Crystal, Symmetry, System, Functional, "Best-to-worst-axis S²σ ratio at room temperature from AMSET, at the electron concentration that maximizes the best-axis S²σ", Maximum n-type thermoelectric figure of merit at room temperature for an assumed κL, Conduction-band deformation potential [eV], High-frequency dielectric constant used as input to AMSET
Te₃S, No. 152, "temperature: 300, carriers: electrons, doping: 19", DFT (r2SCAN), 1.1, 0.37, 2.0, 17.4